r2SCAN+rVV10 predicts that SiH2 adsorbed on bare Mo(110) (coverage 0.89 per nm², intact) (remark: at best metastable, as a reacted form is lower in r2SCAN+rVV10) has a net Bader charge on the adsorbate of -0.51 e and a work function change on adsorption of -0.05 eV.
r2SCAN+rVV10 predicts that MoCl5 on a β-Si3N4(0001) substrate with NH2 and NH areal densities of 6.0 and 6.0 nm⁻², respectively (molecular adsorption, coverage 0.67 nm⁻²) (remark: the gap nearly closes, so it's sensitive to the cell and method) has a net Bader charge on the adsorbate of -0.40 e, a vacuum level shift on adsorption of 1.68 eV and a magnitude of the adsorbate's Hirshfeld spin moment of 1.25 μB.
rev-vdW-DF2 gives CNH adsorbed on Si-terminated ZrSi2(021) (axes c < a < b) a net Bader charge on the adsorbate of -2.08 e, a work function change on adsorption (one adsorbate per 0.92 nm²) of -0.50 eV and a highest harmonic wavenumber of the adsorbate of 3318 cm-1.
rev-vdW-DF2 gives CHC(C)C adsorbed on Ru(10-15) a net Bader charge on the adsorbate of -1.34 e, a work function change on adsorption (one adsorbate per 1.35 nm²) of -0.01 eV and a highest harmonic wavenumber of the adsorbate of 2992 cm-1.